First-principles data

## MnPd6Bi in P4/mmm, neutral point defect V_Bi, 32 atoms per supercell, pure elements as reference
PBEsol results
defect formation energy: 2.70 eV

## ordered Sc2S0.5Se2.5 in C2/m, neutral point defect V_Sc (next to 1 S and 5 Se), periodic cell with 30 atoms
MS0 results
density of states within about 0.4 eV of the Fermi level: 0.139 states/eV per atom